formula, symmetry, case, theory, result
CuInSn, R-3m, -, r2SCAN+SOC, density of states within about 0.2 eV of the Fermi energy 0.350 states/eV per atom
Zr2MoAu, P4/mmm, +0.75% shear strain between [100] and [001], DFT (PBEsol), density of states within about 0.2 eV of the Fermi energy 0.786 states/eV per atom; average Fermi velocity 3.953 10⁵ m/s; strain energy Es 0.113 meV/atom; shear stress 0.270 GPa
MgHf2Sn, P4/mmm, -, DFT (PBEsol), density of states within about 0.2 eV of the Fermi energy 0.789 states/eV per atom; average Fermi velocity 4.301 10⁵ m/s; Hill shear modulus 53.06 GPa; Hill Young's modulus EH 135.0 GPa; elastic constant C11 142.0 GPa; elastic constant C12 82.75 GPa
Hf2Ti3Ir, R-3m, -, SCAN+rVV10, density of states within about 0.2 eV of the Fermi energy 1.150 states/eV per atom
KSi (potassium silicide), P3m1, -, vdW-DF-cx, density of states within about 0.2 eV of the Fermi energy 0.340 states/eV per atom; average Fermi velocity 3.435 10⁵ m/s
Ti4Co3Cu, Pmmm, -, vdW-DF2, density of states within about 0.2 eV of the Fermi energy 0.996 states/eV per atom; spin polarization near EF 34.87 %; highest spin magnetic moment among all atomic sites 0.826 Bohr magnetons
ZrNi4Ga, F-43m, -, DFT-LDA, density of states within about 0.2 eV of the Fermi energy 0.838 states/eV per atom
MoIr2CuAl4, P4mm, -, LDA (VWN), density of states within about 0.2 eV of the Fermi energy 0.562 states/eV per atom; highest spin magnetic moment among all atomic sites 0.000 Bohr magnetons